Computed values

Within r2SCAN (Freysoldt), the N–Nb pair (3-fold coordinated N) in 5-nm-thick HfO2 on top of 3.1-nm-thick SiO2 is found to have a memory window of 1.98 V, a log₁₀(t_ret/s) of 2.94 and a log10 erase time (s) of -5.89.